second transition state in the aqueous oxidation of the Si-Sn bond of Si(OH)3-SnH3 (a cluster model of SiGeSn) by HO2⁻, 3 further explicit waters, etchant at 1 mol/L, multistep oxidation; at this point: Sn-O forms, Si-Sn breaks, O-O breaks and H transfer by ωB97M-V/SMD//B3LYP-D4 -> Wiberg bond index of the Si–Sn bond to the leaving group 0.53, central Si atomic charge (IAO) 1.68 e, IAO-derived partial atomic charge on the Sn being displaced 0.17 e